[HSE06 ΔSCF on r2SCAN+rVV10 geometries] hydroxylated monoclinic HfO2(-111), with 2.3 terminal OH, 2.3 bridging OH and 2.3 H2O per nm², surface Hf atom (bonded to 6 O, and to O of the adsorbate; 2.0 Å below the adsorbate-free surface's top heavy atom) beside intact adsorbed MeOH, coverage 0.76 per nm² (remark: its lab check passed, but had no case like this; its calibration, in a metal, may not carry over; less sure for a transition metal in a compound): core-level Hf 4f7/2 binding energy (from the vacuum level of the adsorbate-free surface, calibrated to one measured line) = 21.13 eV